compound, space group, system, method, E_vac − E_F [eV]
La2In3Sn3, Pmmm, (112) surface, r2SCAN, 3.72
Pd₄Cu intermetallic, "I4/mmm, #139", (103) slab, r2SCAN, 4.98
Zr₂PtAl₃ intermetallic, "R-3m, #166", (01-15) slab, r2SCAN, 4.00
Sc2OsCd, Fm-3m, (100) surface, r2SCAN, 3.38
Mg2PtGe2, C2/m, (20-1) surface, r2SCAN, 3.69
Heusler ScPt₂In, -, (111) slab, r2SCAN, 4.51
barium aluminum germanide BaAl₂Ge₂, "P-3m1, #164", (10-12) slab, r2SCAN, 2.69
LuCuGa₂ intermetallic, "Cmcm, #63", (010) slab, r2SCAN, 4.41
Ba4VN4, P-1, (011) surface, r2SCAN, 2.26
silver molybdenum sulfide AgMo₆S₈, "R-3, #148", (10-11) slab, r2SCAN, 5.10
ScPd6Sn, P4/mmm, (201) surface, r2SCAN, 4.53
L12 Co₃Pt, -, (221) slab, r2SCAN, 4.76